Simulation summary

Task: estimate the PBEsol result for TiHfZn2O6 in R3.
Answer: lowest zone-center optical phonon frequency (negative if imaginary) 98.66 cm⁻¹, mean clamped-ion dielectric constant 5.598, isotropically averaged refractive index n(λ → ∞) 2.366 and Δn (ne − no) -0.060